{"compound": "ZnAl2O4 spinel", "space_group": "Fd-3m", "system": "ion: Cr3+, site: Al", "method": "NEVPT2", "vertical excitation energy to the ⁴T2 state of Cr(III) [eV]": 2.39, "E(⁴T_1(F)) of Cr³⁺ [eV]": 3.44}